Computed values

C11b MoSi₂(110)/TaN(111)/C11b MoSi₂(110) junction with 7 atomic layers of Ta-terminated rock-salt TaN, layers given from bottom to top, coincidence supercell of 3:7:3 surface cells, strain ≤ 3.3%, close-packed directions rotated by 19° then 19° from one crystal to the next by r²SCAN (remark: an idealized interface; a lower structure may exist) → TaN/MoSi₂ interfacial spacing (MoSi₂ on top) 2.33 Å, closest N-Si approach between the TaN and the upper MoSi₂ 3.60 Å, closest N-Mo approach between the TaN and the upper MoSi₂ 3.72 Å, closest Ta-Si approach between the TaN and the upper MoSi₂ 2.47 Å, closest Ta-Mo approach between the TaN and the upper MoSi₂ 2.68 Å